A Zn atom (neighbours O at 1.88, 1.91, 1.98 and 2.22 Å; nearest metal Zn at 2.93 Å; 3.91 Å from the defect) at interstitial H (charge +1; as a hydroxyl; nearest metals Zn at 2.5 Å, Ga at 2.5 Å, In at 2.6 Å, Zn at 2.6 Å and In at 2.9 Å) in amorphous InGaZnO4 was studied in r²SCAN (remark: such values missed their lab check; a learned potential made the glass; includes a lasting rearrangement of the glass), where its quadrupole coupling C_Q of ⁶⁷Zn equals 35.2 MHz and its field-gradient asymmetry η equals 0.48.